NaKO (P3m1) | DFT (r2SCAN) (remark: doubtful: it relaxed to a cell whose proportions differ from the given one's by over 8%) | energy of mixing from Na2O and K2O in the P-3m1 structure -18.16 meV/atom